Simulation summary

At the DFT-r2SCAN level, Li4Y3BiSe8 [R-3m] shows an electron density of states mass of 1.0 m_e, an effective density of conduction states at 300 K of 2.6e+19 per cm³, a distance to the next conduction band of 0.00 eV, a hole mass of 0.73 m_e, a hole density of states mass of 2.3 m_e and an effective density of valence states at 300 K of 8.6e+19 per cm³. According to r²SCAN with spin–orbit coupling, Y5O4(SeO3)2Br3 [C2/m] has a r2SCAN gap with the coupling of 4.02 eV. At the DFT-HSE06 level, VTeSe [P-1] shows a theoretical band gap of 0.0 eV. At the r²SCAN+rVV10 level, C10H6Cl2N2S2 [P-1] shows a hole mass (at 2° from b) of 3.2 m_e, a hole mass (at 22° from a) of 25 m_e and a hole mass (at 19° from the normal to the ab plane) of 40 m_e. At the DFT-r2SCAN level, V4WMn3 [P4/mmm] shows a nearest neighbours (V–Mn) of 2.57 Å and a nearest neighbours (V–W) of 2.63 Å. At the DFT-r2SCAN level, Y2FeNiC [P4/mmm] shows a resistivity times mean free path along worst axis of 33.3 ×10⁻¹⁶ Ω m². At the DFT-r2SCAN level, Mn3Fe [P4/mmm] shows a site moments (Fe) of 2.37 μB. According to DFT-r2SCAN, ScPd3Au4 [Immm] has a nearest neighbours (Sc–Pd) of 2.81 Å, a nearest neighbours (Pd–Au) of 2.82 Å and a nearest neighbours (Au–Au) of 2.84 Å. According to DFT-r2SCAN, Ca2MgZn9 [R-3m] has an absorption of a small sphere in water (400 to 700 nm) of 15 μm²/μm³ and an absorption of a small sphere in water (700 to 1350 nm) of 2.6 μm²/μm³. At the DFT-r2SCAN level, cobalt tetraphosphide [P21/c] shows a magnetic moment of 0.0 μB per atom. According to DFT-r2SCAN, Sc4Pd3Cu [P4/mmm] has a colour CIELAB (L*) of 70, a colour CIELAB (a*) of 8, a colour CIELAB (b*) of 23 and a colour CIELAB (C*) of 24. According to r²SCAN+rVV10, RbSbP2S6 [P21] has an energy above hull of 0.0 meV/atom, a cohesive energy of 3.51 eV/atom, a density of 3.02 g/cm³ and a formation energy with spin-orbit coupling of -0.588 eV/atom.